{"compound": "MoSSe", "space_group": "P-6m2, No. 187", "system": "-1.5% uniaxial strain along [11-20]", "method": "PBE+D3(BJ)", "hole mass (harmonic mean over directions) [m_e]": 0.824, "energy relative to the unstrained cell [meV/atom]": 2.814, "uniaxial stress, positive in tension [GPa]": -3.139}
{"compound": "CuInW2O8", "space_group": "P2, No. 3", "system": "-1% uniaxial strain along [001]", "method": "DFT (r2SCAN)", "remark": "doubtful", "hole mass (harmonic mean over directions) [m_e]": 2.963}
{"compound": "CdCu", "space_group": "Amm2, No. 38", "method": "DFT (PBEsol)", "density of states within about 0.2 eV of the Fermi level [states/eV per atom]": 0.321, "mean Fermi velocity [10⁵ m/s]": 12.21}
{"compound": "NbWSe2S2", "space_group": "P3m1, No. 156", "method": "DFT (LDA)", "density of states within about 0.2 eV of the Fermi level [states/eV per atom]": 0.469}
{"compound": "CuPt-ordered InP0.5As0.5", "system": "-1.5% biaxial strain in the (10-10) plane", "method": "hybrid DFT (HSE06)", "calculated band gap [eV]": 0.86}
{"compound": "GdNi9Al2", "space_group": "R-3m", "method": "PBE+U", "formation energy [eV per atom]": -0.29}
{"compound": "PtCu2", "space_group": "Fm-3m, No. 225", "method": "DFT (PBE)", "elastic constant C11 [GPa]": 118.3, "elastic constant C12 [GPa]": 120.5, "elastic constant C44 [GPa]": -13.05}
{"compound": "RbAuC2N2", "space_group": "R-3, No. 148", "system": "-0.8% biaxial strain in the (0001) plane", "method": "HSE06@PBE", "calculated band gap [eV]": 4.19}
{"compound": "SnWO5", "space_group": "I4mm", "system": "at 6 GPa", "method": "DFT (PBE)", "lattice constant a [Å]": 5.314, "lattice constant c [Å]": 8.965, "density [g/cm³]": 5.019, "mean distance to the nearest neighbour [Å]": 1.851, "shortest distance from W to its first shell of neighbours [Å]": 1.779, "longest distance from W to its first shell of neighbours [Å]": 1.858}
{"compound": "PtTe2", "space_group": "P-3m1", "system": "-1% biaxial strain in the (10-10) plane", "method": "DFT (PBE)", "remark": "without LO-TO splitting", "highest zone-center phonon frequency [cm⁻¹]": 165}
{"compound": "FeRu", "space_group": "P4/nmm, No. 129", "system": "+3% biaxial strain in the (001) plane, other dimensions held", "method": "DFT (PBEsol)", "density of states within about 0.2 eV of the Fermi level [states/eV per atom]": 1.104, "spin polarisation near the Fermi level [%]": 0.38, "largest spin moment on one atom [μB]": 2.389, "mean in-plane stress, positive in tension [GPa]": 14.33}
{"compound": "Co2Au", "space_group": "I4/mmm, No. 139", "method": "SevenNet-0 (machine-learned potential)", "volume [Å³ per atom]": 13.5}